{"compound": "ordinary bond between two Ge atoms close to where nitrided GeO2 meets the (001) face of germanium", "system": "1.1 Å into the Ge from interface 2, at a site bonded to 3 Ge + 1 N", "method": "r²SCAN", "remark": "one site in one model; shallow levels aren't counted", "defect charge stable across the Ge bandgap [e]": 0.00}
{"compound": "NH2-containing Ge_3≡Ge dangling-bond site near the Al2O3/Ge(001) interface", "system": "0.5 Å into the germanium from its lower (001) interface with Al2O3 (interface 2)", "method": "HISS", "remark": "one site in one model; shallow levels aren't counted; a lower structure may be missing; its depth differs with its charge", "defect charge stable across the Ge bandgap [e]": 0.00}